First-principles data

cubic TiSrO₃ | r2SCAN shifted to the HSE06 gap | refractive index at long wavelengths 2.23 | electronic permittivity 4.96 | refractive index at 589 nm 2.32 | Abbe number 18 | onset of direct absorption at 1 per μm 3.72 eV | calculated onset above band gap 0.39 eV; vs expt.: refractive index 2.41 (cubic, 298 K), electronic permittivity 6.2 (from n squared)
U₂LaO₆ in P2₁ | r2SCAN+U | effective density of valence states at 300 K 3.1e+20 per cm³ | distance to the next valence band of its spin 0.04 eV | distance to the valence top of the other spin 2.33 eV
PaAu₂K₂Te₄ in C2/m | r2SCAN+rVV10 | calculated least direct gap 0.75 eV | calculated band gap with spin-orbit coupling 0.59 eV
Sn6Sb2AsTe3 in C2/m | r2SCAN+rVV10 | nearest neighbours (Sn–As) 2.90 Å | nearest neighbours (Sn–Sb) 3.03 Å | nearest neighbours (Sn–Te) 3.10 Å